Computed values

Q: What does r²SCAN give for a Zn atom (neighbours O at 1.94, 1.94, 1.99 and 2.12 Å; nearest metal Ga at 3.03 Å) in a-In–Ga–Zn–O with cation ratio In:Ga:Zn = 3:2:1 (defect-free, quenched sample 3) (remark: not checked against measurements; a learned potential made the glass)?
A: The Zn 1s XPS binding energy shift (initial-state approximation) referenced to the mean of all Zn sites in the defect-free film is 0.18 eV.

Q: What does r²SCAN give for a Zn atom (bonded to 4 O; 3.81 Å from the defect) at an O vacancy (charge 0; the missing O was bonded to 1 Ga and 3 Zn; nearest metals Zn at 1.4 Å, Ga at 1.7 Å, Zn at 1.9 Å, Zn at 2.4 Å and Zn at 3.4 Å) in amorphous ternary oxide containing gallium and zinc in a mole ratio of 1 to 2 (remark: not checked against measurements; a learned potential made the glass; with the core hole its sign may differ)?
A: The Zn 1s XPS binding energy shift (initial-state approximation) referenced to the mean of all Zn sites in the defect-free film is -0.11 eV and the initial-state zinc 1s core-electron binding energy minus that of the same atom without the defect is -0.01 eV.

Task: estimate the r²SCAN result for a Zn atom (bonded to 4 O; 2.64 Å from the defect) at interstitial H (charge +1; as a hydroxyl; nearest metals Zn at 2.3 Å, Ga at 2.6 Å, Ga at 2.6 Å, Zn at 2.6 Å and Zn at 2.7 Å) in amorphous ternary oxide containing gallium and zinc in a mole ratio of 1 to 1 (remark: not checked against measurements; a learned potential made the glass; without the cell's charged background, about 0.2 eV higher per unit of positive charge; with the core hole its sign may differ).
Answer: Zn 1s XPS binding energy shift (initial-state approximation) referenced to the mean of all Zn sites in the defect-free film 0.15 eV and initial-state zinc 1s core-electron binding energy minus that of the same atom without the defect 0.16 eV

Task: estimate the r²SCAN result for a Zn atom (bonded to 4 O; 3.44 Å from the defect) at an O vacancy holding one H (charge +1; as H on metal; the missing O was bonded to 1 In and 3 Zn; nearest metals Zn at 2.0 Å, Zn at 2.1 Å, In at 2.4 Å, Zn at 2.8 Å and Zn at 3.4 Å) in amorphous ternary oxide containing indium and zinc in a mole ratio of 1 to 3 (remark: not checked against measurements; a learned potential made the glass; without the cell's charged background, about 0.2 eV higher per unit of positive charge; with the core hole its sign may differ).
Answer: Zn 1s XPS binding energy shift (initial-state approximation) referenced to the mean of all Zn sites in the defect-free film -0.37 eV and initial-state zinc 1s core-electron binding energy minus that of the same atom without the defect 0.16 eV

Q: What does r²SCAN give for a Zn atom (bonded to 4 O; to 5 O without the defect; 2.36 Å from the defect) at an O vacancy holding one H (charge +1; as H on metal; the missing O was bonded to 2 Ga and 2 Zn; nearest metals Ga at 2.2 Å, Zn at 2.4 Å, Ga at 2.4 Å, Zn at 2.6 Å and Ga at 3.5 Å) in amorphous ternary oxide containing gallium and zinc in a mole ratio of 2 to 1 (remark: not checked against measurements; a learned potential made the glass; without the cell's charged background, about 0.2 eV higher per unit of positive charge; with the core hole its sign may differ)?
A: The Zn 1s XPS binding energy shift (initial-state approximation) referenced to the mean of all Zn sites in the defect-free film is 0.46 eV and the initial-state zinc 1s core-electron binding energy minus that of the same atom without the defect is 0.34 eV.

Q: What does r²SCAN give for a Zn atom (bonded to 4 O; 3.19 Å from the defect) at an O vacancy holding one H (charge +1; as H on metal; the missing O was bonded to 1 In and 3 Zn; nearest metals Zn at 2.0 Å, Zn at 2.2 Å, In at 2.6 Å, Zn at 2.7 Å and Zn at 3.2 Å) in amorphous ternary oxide containing indium and zinc in a mole ratio of 1 to 5 (remark: not checked against measurements; a learned potential made the glass; without the cell's charged background, about 0.2 eV higher per unit of positive charge; with the core hole its sign may differ)?
A: The Zn 1s XPS binding energy shift (initial-state approximation) referenced to the mean of all Zn sites in the defect-free film is 0.11 eV and the initial-state zinc 1s core-electron binding energy minus that of the same atom without the defect is 0.07 eV.

Q: What does r²SCAN give for a Zn atom (bonded to 5 O; 3.34 Å from the defect) at an O vacancy holding two H (charge 0; as two H on metals; the missing O was bonded to 2 Ga and 1 Zn; nearest metals Ga at 1.7 Å, Zn at 2.6 Å, Ga at 2.6 Å, Ga at 3.1 Å and Ga at 3.1 Å) in a-In–Ga–Zn–O with cation ratio In:Ga:Zn = 1:2:1 (remark: not checked against measurements; a learned potential made the glass; includes a lasting rearrangement of the glass; with the core hole its sign may differ)?
A: The Zn 1s XPS binding energy shift (initial-state approximation) referenced to the mean of all Zn sites in the defect-free film is -0.56 eV and the initial-state zinc 1s core-electron binding energy minus that of the same atom without the defect is -0.44 eV.

Task: estimate the r²SCAN result for a Zn atom (bonded to 4 O; 3.61 Å from the defect) (the higher in shift of 2 such) at an O vacancy holding two H (charge +2; as one H on metal and a hydroxyl; the missing O was bonded to 3 In and 1 Zn; nearest metals In at 2.1 Å, In at 2.2 Å, Zn at 2.7 Å, In at 2.7 Å and Zn at 2.9 Å) in a-In–Ga–Zn–O with cation ratio In:Ga:Zn = 3:1:1 (remark: not checked against measurements; a learned potential made the glass; without the cell's charged background, about 0.2 eV higher per unit of positive charge; with the core hole its sign may differ).
Answer: Zn 1s XPS binding energy shift (initial-state approximation) referenced to the mean of all Zn sites in the defect-free film 0.12 eV and initial-state zinc 1s core-electron binding energy minus that of the same atom without the defect 0.14 eV

Q: What does r²SCAN give for a Zn atom (bonded to 4 O; 2.67 Å from the defect) at interstitial H (charge -1; as H on metal; nearest metals Zn at 1.8 Å, Zn at 1.8 Å, Zn at 2.5 Å, Zn at 2.7 Å and In at 3.0 Å) in a-In–Ga–Zn–O with cation ratio In:Ga:Zn = 1:1:2 (remark: not checked against measurements; a learned potential made the glass; usually not the lowest form at this charge; without the cell's charged background, about 0.2 eV higher per unit of positive charge; with the core hole its sign may differ)?
A: The Zn 1s XPS binding energy shift (initial-state approximation) referenced to the mean of all Zn sites in the defect-free film is 0.30 eV and the initial-state zinc 1s core-electron binding energy minus that of the same atom without the defect is -0.11 eV.

Q: What does r²SCAN give for a Zn atom (bonded to 4 O; 3.59 Å from the defect) at an O vacancy with one H 4.4 Å away (charge -1; as H on metal; the missing O was bonded to 3 In; the metals nearest to the vacant site are In at 1.5 Å, In at 2.2 Å, Ga at 2.5 Å, In at 2.7 Å and In at 3.5 Å) in a-In–Ga–Zn–O with cation ratio In:Ga:Zn = 3:1:2 (remark: not checked against measurements; a learned potential made the glass; it may ionize in a larger cell; metals trap two of the electrons, and in HSE06 such forms are almost never as stable as charge +1; includes a lasting rearrangement of the glass; without the cell's charged background, about 0.2 eV higher per unit of positive charge; with the core hole its sign may differ)?
A: The Zn 1s XPS binding energy shift (initial-state approximation) referenced to the mean of all Zn sites in the defect-free film is -0.11 eV and the initial-state zinc 1s core-electron binding energy minus that of the same atom without the defect is 0.05 eV.

Q: What does r²SCAN give for a Zn atom (bonded to 4 O; to 5 O without the defect; 2.94 Å from the defect) at an O vacancy (charge +2; the missing O was bonded to 2 In and 2 Zn; nearest metals In at 2.4 Å, Zn at 2.5 Å, Zn at 2.7 Å, In at 2.8 Å and Zn at 2.9 Å) in amorphous ternary oxide containing indium and zinc in a mole ratio of 1 to 2 (remark: not checked against measurements; a learned potential made the glass; includes a lasting rearrangement of the glass; without the cell's charged background, about 0.2 eV higher per unit of positive charge; with the core hole its sign may differ)?
A: The Zn 1s XPS binding energy shift (initial-state approximation) referenced to the mean of all Zn sites in the defect-free film is -0.31 eV and the initial-state zinc 1s core-electron binding energy minus that of the same atom without the defect is 0.00 eV.

Task: estimate the r²SCAN result for a Zn atom (bonded to 4 O; 3.92 Å from the defect) at interstitial H (charge -1; as H on metal; nearest metals Zn at 1.6 Å, Zn at 1.7 Å, Zn at 3.1 Å, Zn at 3.5 Å and Ga at 3.5 Å) in amorphous ternary oxide containing gallium and zinc in a mole ratio of 1 to 5 (remark: not checked against measurements; a learned potential made the glass; usually not the lowest form at this charge; includes a lasting rearrangement of the glass; without the cell's charged background, about 0.2 eV higher per unit of positive charge; with the core hole its sign may differ).
Answer: Zn 1s XPS binding energy shift (initial-state approximation) referenced to the mean of all Zn sites in the defect-free film 0.12 eV and initial-state zinc 1s core-electron binding energy minus that of the same atom without the defect 0.24 eV

Q: What does r²SCAN give for a Zn atom (bonded to 4 O; 3.72 Å from the defect) at interstitial H (charge -1; as H on metal; nearest metals In at 1.8 Å, In at 2.3 Å, In at 2.5 Å, In at 3.1 Å and In at 3.1 Å) in amorphous ternary oxide containing indium and zinc in a mole ratio of 5 to 1 (remark: not checked against measurements; a learned potential made the glass; usually not the lowest form at this charge; includes a lasting rearrangement of the glass; without the cell's charged background, about 0.2 eV higher per unit of positive charge; with the core hole its sign may differ)?
A: The Zn 1s XPS binding energy shift (initial-state approximation) referenced to the mean of all Zn sites in the defect-free film is -0.23 eV and the initial-state zinc 1s core-electron binding energy minus that of the same atom without the defect is -0.15 eV.

Task: estimate the r²SCAN result for a Zn atom (bonded to 4 O; to 5 O without the defect; 3.86 Å from the defect) at an O vacancy holding one H (charge +1; as H on metal; the missing O was bonded to 3 Ga; nearest metals Ga at 1.7 Å, Ga at 2.7 Å, Ga at 2.8 Å, Ga at 3.1 Å and Ga at 3.4 Å) in amorphous ternary oxide containing gallium and zinc in a mole ratio of 5 to 1 (remark: not checked against measurements; a learned potential made the glass; without the cell's charged background, about 0.2 eV higher per unit of positive charge; with the core hole its sign may differ).
Answer: Zn 1s XPS binding energy shift (initial-state approximation) referenced to the mean of all Zn sites in the defect-free film 0.41 eV and initial-state zinc 1s core-electron binding energy minus that of the same atom without the defect 0.39 eV

Q: What does r²SCAN give for a Zn atom (bonded to 3 O; to 4 O without the defect; 3.46 Å from the defect) at an O vacancy holding two H (charge +2; as one H on metal and a hydroxyl; the missing O was bonded to 2 In and 2 Zn; nearest metals In at 2.1 Å, In at 2.2 Å, Zn at 2.6 Å, Zn at 3.1 Å and Zn at 3.2 Å) in amorphous In-Ga-Zn oxide (In:Ga:Zn = 2:1:3) (remark: not checked against measurements; a learned potential made the glass; without the cell's charged background, about 0.2 eV higher per unit of positive charge; with the core hole its sign may differ)?
A: The Zn 1s XPS binding energy shift (initial-state approximation) referenced to the mean of all Zn sites in the defect-free film is 0.95 eV and the initial-state zinc 1s core-electron binding energy minus that of the same atom without the defect is 0.09 eV.

Q: What does r²SCAN give for a Zn atom (with a share of the trapped electrons; neighbours O at 1.88, 2.04 and 2.27 Å; nearest metal In at 2.80 Å; 1.6 Å from the defect) at an O vacancy with one H 2.6 Å away (charge -1; as H on metal; the missing O was bonded to 2 In and 2 Zn; the metals nearest to the vacant site are Zn at 1.6 Å, In at 1.9 Å, In at 2.1 Å, Zn at 2.5 Å and Zn at 3.5 Å) in a-In–Ga–Zn–O with cation ratio In:Ga:Zn = 2:1:1 (remark: not checked against measurements; a learned potential made the glass; metals trap two of the electrons, and in HSE06 such forms are almost never as stable as charge +1; without the cell's charged background, about 0.2 eV higher per unit of positive charge; with the core hole its sign may differ)?
A: The Zn 1s XPS binding energy shift (initial-state approximation) referenced to the mean of all Zn sites in the defect-free film is 1.09 eV and the initial-state zinc 1s core-electron binding energy minus that of the same atom without the defect is 1.20 eV.